Computed values

- NbTi3Si4 (space group Pmmm): PET-OMAD-S (machine-learned potential) heat of formation -0.57 eV/atom
- Sn2SSe, two-dimensional crystal, +1.6% uniaxial strain in its plane, at right angles to a shortest lattice vector: HSE06@PBE theoretical VBM–CBM gap 1.45 eV
- KLaHf2O6 (space group Amm2), started as Cm: MACE-MPA-0 (machine-learned potential) heat of formation -3.45 eV/atom
- TaSiC2 (space group P3m1): SevenNet-l3i5 (machine-learned potential) C44 50.26 GPa